DFT results

[transition-state theory on r²SCAN+rVV10] clean W(110), reaction Hf(NEtMe)4 → C12H31HfN4* + H* (by C-H scission; Hf(NEtMe)4 = tetrakis(ethylmethylamido)hafnium) at a full inhibitor layer of aniline (bound by aniline → C6H6N* + ½ H2; 2.7 per nm²), 1.48 nm² cell, gas at 10 Pa (remark: not checked against measurements; with estimated vibrations): lg(A/s⁻¹) for the forward reaction of the adsorbed reactant, T = 250 °C = 9.4, log10(k/s⁻¹) from the adsorbed state at 250 °C = 2.4
[transition-state theory on rev-vdW-DF2//r²SCAN+rVV10] TiN (100), bare, reaction [CH3O]* + Mo(CO)6 → [CH3O]Mo(CO)5* + CO at a full inhibitor layer of trimethoxy(phenyl)silane (bound by SiPh(OMe)3 → SiC8H11O2* + CH3O*; 1.1 per nm²), 1.78 nm² cell, gas at 10 Pa (remark: not checked against measurements; an unconfirmed saddle; with estimated vibrations): log10(k/s⁻¹) from the adsorbed state at 250 °C = -3.1
[HSE06-D3(BJ)//r²SCAN+rVV10] aminated monoclinic HfO2(001) surface with 3.8 NH2 and 3.8 OH groups per nm² (all in bridging sites), reaction MoCl5 → MoCl4* + Cl*, 1.06 nm² cell (remark: r2SCAN+rVV10 missed its lab check on barriers; a higher saddle may lie on the way; an unconfirmed saddle; the saddle may be that of another motion; the slab has a lower form): saddle-point energy relative to the isolated reactants = -2.16 eV
[r²SCAN+rVV10] clean Cu(111), reaction 2 PC8H18O3* → PC8H18O2* + PC8H17O3* + HO* at a full inhibitor layer of octylphosphonic acid (bound by OctPO3H2 → PC8H18O3* + ½ H2; 5.4 per nm²), 1.48 nm² cell (remark: this method missed its lab check on layers' densities and losses; other bonds change too; the products may lie far above their lowest places): reaction energy ΔE, products in the adsorbed state = 2.03 eV
[transition-state theory on r²SCAN+rVV10] clean Ru(0001), reaction CoCp2 → C10H9Co* + H* (by C-H scission; CoCp2 = bis(cyclopentadienyl)cobalt) at a full inhibitor layer of aniline (bound by aniline → C6H6N* + ½ H2; 1.9 per nm²), 1.57 nm² cell, gas at 10 Pa (remark: not checked against measurements; assumes that the H is carried off; with estimated vibrations): log10 of the net rate per site in s⁻¹ at 150 °C, for this reaction in the absence of competing ones = 4.3, log10 of the net rate per site in s⁻¹ at 250 °C, for this reaction in the absence of competing ones = 4.2, log10 of the net rate per site in s⁻¹ at 350 °C, for this reaction in the absence of competing ones = 4.2
[r²SCAN+rVV10] clean Mo(110), tris(tert-butoxy)(hydroxy)silane adsorbed on a full inhibitor layer of butanethiol (bound by BuSH → C4H9S* + ½ H2; 5.9 per nm²), less one molecule per cell,, 1.54 nm² cell: shortest intermolecular H···H contact (molecule to inhibitor) = 2.01 Å, Si height of the precursor above the pristine layer's top heavy atom = 2.4 Å, Bader net charge of the adsorbate = 0.00 e
[transition-state theory on optB88-vdW//r²SCAN+rVV10] amorphous Ta2O5 with an OH density of 4.7 nm⁻² and an adsorbed O-Ru(cymene)(chd·H)* left by O-H* + Ru(cymene)(chd), reaction Ru(cymene)(chd·H)* + H2 → RuH(cymene)* + chd·H2, 1.27 nm² cell, gas at 10 Pa (remark: not checked against measurements; a higher saddle may lie on the way; a lower path may exist; one patch of a glass that a learned potential made; other bonds change too; the saddle may be that of another motion; the slab has a lower form): log10 of the net rate per site in s⁻¹ at 150 °C, for this reaction in the absence of competing ones = -8.4, log10 of the net rate per site in s⁻¹ at 250 °C, for this reaction in the absence of competing ones = -6.1, log10 of the net rate per site in s⁻¹ at 350 °C, for this reaction in the absence of competing ones = -4.6, log10 of the net rate per site in s⁻¹ at 450 °C, for this reaction in the absence of competing ones = -3.5
[transition-state theory on ωB97M-V//r²SCAN+rVV10] OCH3-terminated α-cristobalite SiO2(101) (4.9 OCH3/nm²), tricarbonyl(trimethylenemethane)ruthenium adsorbed, 1.63 nm² cell (remark: not checked against measurements): activation energy of non-dissociative desorption at 250 °C (Arrhenius) = 0.44 eV, log10 k_des (k_des in s⁻¹) for desorption of the intact molecule at 150 °C = 11.6, log10 k_des (k_des in s⁻¹) for desorption of the intact molecule at 250 °C = 12.6
[transition-state theory on rev-vdW-DF2//r²SCAN+rVV10] hydroxyl-covered hexagonal La2O3(0001) (OH coverage 10.0 nm⁻²), tricarbonyl(trimethylenemethane)ruthenium adsorbed, 1.20 nm² cell, gas at 10 Pa (remark: not checked against measurements; includes a rearrangement of the surface; the slab has a lower form; the surface has many forms, and lower ones may exist): common logarithm of the fraction of sites occupied by the intact molecule at equilibrium at 250 °C, disregarding reactions = -8.4
[r²SCAN+rVV10] NiAl (110), bare, reaction Ru(EtCp)2 → Ru(EtCp)* + EtCp* (Ru(EtCp)2 = bis(ethylcyclopentadienyl)ruthenium), 0.92 nm² cell (remark: not checked against measurements): energy of the adsorbed products relative to the separated reactants, with surface annealing = -0.51 eV
[transition-state theory on rev-vdW-DF2//r²SCAN+rVV10] amorphous MoO3 with 4.1 OH per nm² (a model of molybdenum's native oxide), carrying the product of Ru(dmbd)(CO)3 → Ru(dmbd)(CO)2* + CO, reaction Ru(dmbd)(CO)2* + H2 → RuH(dmbd)(CO)2* + H* (with that H on an atom that held the fragment), 1.46 nm² cell, gas at 10 Pa (remark: not checked against measurements; a structure isn't fully relaxed; from a constrained structure, not a true saddle; its electronic state is in doubt; one patch of a glass that a learned potential made; the adsorbed and transition states count from slightly different forms of the surface; the precursor's own reaction is doubtful; the reference surface relaxed to a lower form; with estimated vibrations): log10(forward TOF / s⁻¹) at 250 °C, without the back reaction = -4.5
[transition-state theory on optB88-vdW//r²SCAN+rVV10] a-Al2O3 with a surface OH coverage of 7.2 per nm², (cyclopentadienyl)indium adsorbed on a full inhibitor layer of aniline (bound by aniline + OH* → C6H6N* + H2O; 4.5 per nm²), less one molecule per cell,, 1.11 nm² cell, gas at 10 Pa (remark: not checked against measurements; one patch of a glass that a learned potential made; the slab has a lower form; with estimated vibrations): common logarithm of the fraction of sites occupied by the intact molecule at equilibrium at 250 °C, disregarding reactions = -7.7